DFT results

* Ti₂Nb₂In, (010)-oriented film, about 11 Å thick, orientation given in the ordered crystal's axes, with gallium in place of the outermost indium: r2SCAN (remark: doubtful) computed VBM–CBM gap 0.00 eV
* orthorhombic dicalcium manganate [Pbam, No. 55], (010) face, film thickness 4.6 Å: r2SCAN+rVV10 E_vac − E_VBM 4.28 eV
* La2Si2O7 [C2/m]: PBEsol electron effective mass 0.64 m0
* In3GaSb4 [I-42m], neutral In vacancy (site 2 of 2), 40-atom cell: PBEsol computed occupied-unoccupied gap 0.000 eV
* tetragonal Ca₂Zn₄Ga₃Si [P4̄m2, No. 115], Zn-site Ag (site 3 of 3), on 1 of 12 sublattice sites: HSE06 (remark: doubtful) density of states within about 0.4 eV of the Fermi energy 0.274 states/eV per atom
* hexagonal Hf₄InN₃ [P6₃/mmc, No. 194], neutral In-on-Hf antisite defect (6-fold site), 48-atom cell, μi = μi(pure element): PBEsol defect formation energy 5.53 eV
* orthorhombic KH₂MnPO₅ [Pmn2₁, No. 31], (100) face, film thickness 8.5 Å: mTASK (remark: not the ground state) E_vac − E_VBM 4.67 eV
* tetragonal In₅GaP₄As₂ [P4̄m2, No. 115], P-site Sb (next to 4 In), on 1 of 8 sublattice sites: LDA substitutional energy 0.52 eV
* Sr2PdAg [P21/m], (010) surface, 4.6 Å film: PBEsol E_surf 0.69 J/m2
* tetragonal ordered Hf₂.₅Ti₀.₅Ni₂Zn [I4/mmm, No. 139]: PET-OMat-S (machine-learned potential) largest normal-mode wavenumber at the simulation cell's Brillouin-zone center 203.8 cm-1
* SnGeBi2Se5 [Cm], (010) surface, 8.7 Å film: PBEsol computed Eg (direct) 0.291 eV
* orthorhombic CsLaCdTe₃ [Cmcm, No. 63], neutral La-on-Cd antisite defect, 36-atom supercell: AM05 computed largest eigenvalue gap in the neighborhood of the Fermi level 1.464 eV, computed occupied-unoccupied gap 0.224 eV